* AlGaTeSe, 2D sheet: DFT (PBEsol) ΔEf -0.43 eV per atom